DFT results

At the r²SCAN level, Zr$_{3}$MnFe$_{8}$ (space group R3m, #160) shows a shear modulus of 85 GPa and an E of 212 GPa.

According to r²SCAN, Hf$_{2}$Ge (space group Pnma, #62) has a shear modulus of 63 GPa and an E of 163 GPa.

According to r²SCAN, NaPd2Si2 (space group I4/mmm) has a shear modulus of 28 GPa and an E of 76 GPa.

According to r2SCAN+U, Ca16HfV15O48 (space group P-1) has a shear modulus of 104 GPa and an E of 263 GPa.

At the r²SCAN level, antiperovskite Co$_{3}$GaN shows a shear modulus of 113 GPa and an E of 291 GPa.

At the r²SCAN level, K$_{2}$Si$_{4}$O$_{9}$ (space group P$\bar{1}$, #2) shows a shear modulus of 19 GPa and an E of 44 GPa. In the lab, K2Si4O9 (amorphous) shows a shear modulus of 19.35 GPa and a Young's modulus of 48 GPa.

According to r2SCAN+rVV10, YRuGa3 (space group Pm-3m) has a shear modulus of 69 GPa and an E of 174 GPa.

At the r²SCAN level, V$_{5}$Al$_{4}$ (space group I4/mmm, #139) shows a shear modulus of 81 GPa and an E of 202 GPa.

At the r²SCAN level, γ2-Mn5Al8 (space group R3m) shows a shear modulus of 62 GPa and an E of 150 GPa.

At the r²SCAN level, PdSb$_{2}$O$_{6}$ (space group P$\bar{3}$1m, #162) shows a shear modulus of 65 GPa and an E of 169 GPa.

At the r²SCAN level, Ca2CoRu3B4 (space group P-4m2) shows a shear modulus of 49 GPa and an E of 126 GPa.

According to r²SCAN, TcFe$_{5}$Al$_{4}$ (space group P4/mmm, #123) has a shear modulus of 72 GPa and an E of 181 GPa.

At the r2SCAN+rVV10 level, LaNdTe$_{3}$ (space group Pnma, #62) shows a shear modulus of 28 GPa and an E of 72 GPa.

At the r²SCAN level, NbGaSi (space group Cmcm) shows a shear modulus of 113 GPa and an E of 274 GPa.

According to r²SCAN, Nb6InBi (space group Pm-3) has a shear modulus of 29 GPa and an E of 81 GPa.

According to r2SCAN+rVV10, BiRhTe (space group P2$_{1}$3, #198) has a shear modulus of 61 GPa and an E of 155 GPa.